1. orthorhombic perovskite SrHfO3 (001) (space group Pnma), against: GaN: band alignment (HSE06, as a correction to r2SCAN) (remark: from the mean of two faces 1.7 eV apart; about 1.9 eV more on a face of like energy) barrier for holes from GaN by HSE06 -0.50 eV
2. double perovskite Ca2MgWO6 (010), against: GaN: band alignment (HSE06, as a correction to r2SCAN) (remark: about 1.7 eV less on a face of like energy) barrier for holes from GaN by HSE06 1.67 eV